Computed values

When Ga₀.₅In₀.₅P/Ga₀.₅₆₂₅In₀.₄₃₇₅P on GaAs(001) is calculated with HSE06 with spin–orbit coupling, the electron barrier from the first layer into the second is 0.0208 eV, the hole barrier from the first layer into the second is -0.00598 eV, the calculated first layer's gap is 1.94 eV and the calculated second layer's gap is 1.95 eV.
When Ni₂Si(101) deposited on KAuO₂(011) is calculated with r2SCAN+rVV10 with HSE06 band edges (remark: this method failed a lab check: a barrier's change between two metals on one substrate), the electron barrier is 1.37 eV and the hole barrier is 1.53 eV.
We ran r2SCAN+rVV10 on NdGa₂(0001) covered by ZrRu(110) and found that its work of separation is 3.21 J/m², its shortest distance across is 2.52 Å and its contact potential is -0.128 eV.
When Cr₂AlC(101̄0) covered by V₂AlC(101̄0), lattice match 3 is calculated with r2SCAN+rVV10, the work of separation is 5.09 J/m², the shortest distance across is 1.97 Å and the contact potential is -0.0563 eV.
We ran r2SCAN+rVV10 on SrSi₆N₈(010) covered by Mg(0001) and found that its shortest distance across is 2.06 Å and its interface dipole is -0.569 eV.
We ran r2SCAN+rVV10 on NiSi(111) covered by Ti₅Si₃(101̄0) and found that its work of separation is 4.46 J/m², its shortest distance across is 2.21 Å and its contact potential is -0.841 eV.
We ran r²SCAN on tetragonal calcium wolframate and found that its smallest cell that fits GaN(0001) within 2% is 211 Å² and its strain at the best simple match to GaN(0001) is 14.1 %.
We ran r2SCAN+rVV10 with HSE06 band edges on Pt(110) deposited on monoclinic BiVO₄(111̄) (remark: this method failed a lab check: a barrier's change between two metals on one substrate) and found that its electron barrier is 1.17 eV and its hole barrier is 1.97 eV.
We ran r²SCAN on the (11-20) surface of YCuAl (space group P-62m) and found that its surface energy is 1.46 J/m².
When CdZnTe₂(100) [zincblende (110)] covered by MoSe₂(0001) is calculated with r2SCAN+rVV10, the work of separation is 0.220 J/m², the shortest distance across is 3.51 Å and the interface dipole is 0.0208 eV.
When Zn₃P₂(100) covered by zinc-blende BN(110), lattice match 2 is calculated with r2SCAN+rVV10, the work of separation is 0.666 J/m², the shortest distance across is 2.02 Å and the interface dipole is 0.293 eV.
We ran r2SCAN+rVV10 on I-42d CuBS2(101) on Pnma CaTiO3(100) and found that its work of separation is 1.06 J/m², its shortest distance across is 1.33 Å and its interface dipole is 1.55 eV.
When Fm-3m Cu(111) on P-3m1 HfSe2(0001) is calculated with r2SCAN+rVV10, the shortest distance across is 2.41 Å and the interface dipole is -0.0591 eV.
We ran r2SCAN+rVV10 on HfTe₃(001) covered by PdAs₂(100) and found that its work of separation is 0.506 J/m², its shortest distance across is 2.74 Å and its contact potential is 0.346 eV.
When GaAs/Al0.875Ga0.125As0.9375Sb0.0625 on GaAs(001) is calculated with HSE06 with spin–orbit coupling, the electron barrier from the first layer into the second is 0.125 eV, the hole barrier from the first layer into the second is 0.348 eV, the calculated first layer's gap is 1.30 eV and the calculated second layer's gap is 1.78 eV.
When PbI2 on PtSTe is calculated with r2SCAN+rVV10 with HSE06 band edges (remark: this method failed a lab check: barrier for holes), the hole barrier from the lower sheet into the upper is 1.82 eV.
We ran r2SCAN+rVV10 on Fm-3m Al(100) on I4/mmm Mn3Ga(001) and found that its work of separation is 3.58 J/m², its shortest distance across is 2.53 Å and its contact potential is 0.0970 eV.
We ran r2SCAN+rVV10 with HSE06 band edges on P63/m Si3N4(10-10) on I-42d CuInS2(110) and found that its valence offset (film less substrate) is -1.18 eV and its conduction offset (film less substrate) is 3.42 eV.
We ran r2SCAN+rVV10 on ZnCN₂(100) covered by MnAl(101) and found that its shortest distance across is 1.95 Å and its interface dipole is 0.298 eV.
We ran r2SCAN+rVV10 with HSE06 band edges on ZnGa₂S₄(100) grown on hexagonal GaN(112̄0) and found that its valence offset (film less substrate) is 0.246 eV and its conduction offset (film less substrate) is 0.619 eV.
We ran r2SCAN+rVV10 with HSE06 band edges on the interface between Al₃Sc(111) and corundum-structured Al₂O₃(112̄0) and found that its electron barrier is 2.87 eV.
When GeS(100) covered by Ta(110), lattice match 2 is calculated with r2SCAN+rVV10, the shortest distance across is 2.39 Å and the interface dipole is 0.643 eV.
We ran r2SCAN+rVV10 on the interface between CuAu(101) and Ta₂O₅(111) and found that its spacing is 1.93 Å.
We ran r2SCAN+rVV10 on I41/amd Sn(100) on P6/mmm LaZn5(11-21) and found that its work of separation is 1.59 J/m², its shortest distance across is 2.68 Å and its contact potential is 0.153 eV.